Computed values

1. bare Cu2O(111) surface, Si atom (in C3H9Si; bonded to 3 C, and to O of the surface) of reacted SiHMe3 (split into C3H9Si (on O) and OH (with O from the slab, with no bond to the surface)), 0.81 nm⁻² coverage: r2SCAN+rVV10 (remark: another termination may be more stable; the surface is metastable, as it has a lower form; includes a rearrangement of the slab; other products may be lower) shortest bond length Si-C 1.85 Å, longest bond length Si-C 1.86 Å, bond length Si-O (to the surface) 1.70 Å, height above the adsorbate-free surface's top heavy atom 2.5 Å